First-principles data

HgZn2In4Se9 (C2) (ion: Zn, by: vacancy, directions: 1) was studied in a search for hops corrected in HSE06 (with a learned potential, which alone relaxed some or all structures), where its migration barrier for Zn by vacancies along the easiest path, by HSE06 equals 0.75 eV.